First-principles data

Compound & Case & Functional & Remark & Segregation energy relative to a substitutional site in bulk Mo (negative = favorable segregation) [eV] \\
\hline
indium at the Σ17 (530)[001] symmetric tilt boundary of bcc Mo & most open Mo substitutional site, solute coverage 1/0.87 nm⁻² & r²SCAN & this method missed its lab check & -0.75 \\